Simulation summary

triclinic Y₆Ge₂As₃Se [P-1, no. 2], neutral arsenic-on-germanium antisite, 36-atom supercell, referenced to the pure elements
functional: PET-MAD-S 1.6 (machine-learned potential)
E_f: -2.15 eV

tetragonal MnRaSbF(100) [P4/nmm, no. 129], thickness t = 6.7 Å
functional: DFT (PBEsol)
remark: not the ground state
γ_surf: 0.56 J/m²

SrNiF6 [R-3m]
functional: DFT (PBEsol)
computed min. direct gap: 1.411 eV

orthorhombic Ga₂Al₂InSb₅ [Imm2, no. 44]
functional: DFT (PBEsol)
atomic volume: 30.0 Å³ per atom

Ca2Ag8BiSb [P-4m2]
functional: HSE06 hybrid DFT
atomic volume: 21.6 Å³ per atom

cubic InPtMg [F-43m, no. 216]
functional: r2SCAN meta-GGA
near-Fermi-level density of states (DOS, window half-width ≈ 0.4 eV): 0.413 states/eV per atom

rhombohedral TiZr₃Hf₃N₈ [R-3m, no. 166], neutral carbon interstitial, 60-atom supercell
functional: HSE06 hybrid DFT
near-Fermi-level density of states (DOS, window half-width ≈ 0.4 eV): 0.154 states/eV per atom

rhombohedral In₂Ta₃Se₆ [R32, no. 155]
functional: HSE06 hybrid DFT
remark: doubtful: it includes the strain energy of another functional's geometry
E_form: -0.81 eV atom⁻¹

spinel GeCu₂O₄, ruthenium dopant on a copper site, sublattice concentration 1/8
functional: DFT (PBEsol)
remark: doubtful: it relaxed to a cell whose proportions differ from the given one's by over 8%
net μ_spin per cell: 2.54 μB
largest on-site spin moment: 1.825 μB

monoclinic MnNaRb₂O₄(010) [P2₁/m, no. 11], thickness t = 14.9 Å
functional: HSE06 hybrid DFT
largest on-site spin moment: 1.638 μB

Cr23C6 [Fm-3m]
functional: rev-vdW-DF2
near-Fermi-level density of states (DOS, window half-width ≈ 0.4 eV): 0.868 states/eV per atom

MoIr3O8 [R-3]
functional: PBEsol+DMFT
maximum long-time d-shell magnetic moment in the paramagnetic phase: 0.507 μB
largest instantaneous d-electron local moment: 1.731 μB

monoclinic WTa₄Te₁₀ [Cm, no. 8]
functional: optB88-vdW
near-Fermi-level density of states (DOS, window half-width ≈ 0.4 eV): 0.609 states/eV per atom

trigonal Ir₂RuSi₂(11-20) [P-3m1, no. 164], thickness t = 11.9 Å
functional: DFT (PBEsol)
γ_surf: 2.43 J/m²

tetragonal iron trigallide [P4₂/mnm, no. 136], selenium dopant on a gallium site (3-fold site), sublattice concentration 1/24
functional: N12
net μ_spin per cell: 1 μB
largest on-site spin moment: 0.304 μB

tetragonal AlTiLaGe₂ [I-4m2, no. 119], molybdenum dopant on a titanium site, sublattice concentration 1/5
functional: HSE06 hybrid DFT
near-Fermi-level density of states (DOS, window half-width ≈ 0.4 eV): 0.458 states/eV per atom

trigonal Al₃Ga₂PdMg₃ [P31m, no. 157], neutral missing aluminum atom, 27-atom supercell, referenced to the pure elements
functional: rMS-RPBEl
remark: doubtful: it includes the strain energy of another functional's geometry
E_f: 1.53 eV

Cd2Zn2Se3Te [R3m], (11-20) surface, 10.5 Å film
functional: HSE06 hybrid DFT
electron affinity: 3.88 eV

MgPbSSe [P-6m2], (11-20) surface, 6.0 Å film
functional: HSE06 hybrid DFT
electron affinity: 4.09 eV

tetragonal Ga₂SbS₄(100) [I4/m, no. 87], thickness t = 10.8 Å
functional: AM05
computed energy band gap: 0.00 eV

tetragonal Al₃RhRu₂(110) [P4/mmm, no. 123], thickness t = 4.2 Å
functional: WC
near-Fermi-level density of states (DOS, window half-width ≈ 0.2 eV): 1.123 states/eV per atom

monoclinic ordered Ba₂.₅Sr₂.₅Mg [C2/m, no. 12], sodium dopant on a strontium site (13-fold site), sublattice concentration 1/15
functional: r2SCAN meta-GGA
unit-cell edge length a: 18.41 angstrom
b-axis length: 6.269 angstrom
unit-cell edge length c: 12.63 angstrom
mean dopant-site bond length (CN = 13): 4.251 angstrom
change in average atomic volume: -0.490 %

tetragonal Ag₄Sc(110) [I4/m, no. 87], thickness t = 13.8 Å
functional: HSE03
E_vac − E_F: 4.16 eV

orthorhombic Cu₂GeSTe₂(100) [Imm2, no. 44], thickness t = 8.3 Å
functional: vdW-DF3-opt1
computed energy band gap: 0.00 eV

orthorhombic Cu₂SiO₃(110) [Cmc2₁, no. 36], thickness t = 14.0 Å
functional: DFT-LDA
ionization potential (IP): 6.14 eV

tetragonal Al₄Si₂SeS [I-4, no. 82]
functional: r2SCAN meta-GGA
CBM effective mass: 0.39 m0

Ga8TeSe5S2 [P3m1], neutral Se interstitial, 48-atom cell
functional: r2SCAN+D3(BJ)
computed widest gap in the density of states around E_F: 1.007 eV
computed ε(lowest unoccupied) − ε(highest occupied): 1.007 eV

monoclinic HfIn₂Cl₂Br₄ [C2/m, no. 12]
functional: r2SCAN meta-GGA
CBM effective mass: 1.43 m0

monoclinic ordered Sc₀.₅Ga₀.₅N(010) [Cm, no. 8], thickness t = 5.1 Å
functional: DFT (PBEsol)
electron affinity: 2.90 eV

orthorhombic CuPd₂Pt(001) [Cmcm, no. 63], thickness t = 3.8 Å
functional: DFT (PBEsol)
near-Fermi-level density of states (DOS, window half-width ≈ 0.2 eV): 1.501 states/eV per atom

KLiBr2 [Cmcm], neutral Li vacancy, 32-atom cell, from the pure elements
functional: DFT (PBEsol)
E_f: 4.15 eV

scheelite-type UGeO₄(001), thickness t = 11.0 Å
functional: PBEsol+SOC
remark: doubtful
computed energy band gap: 0.00 eV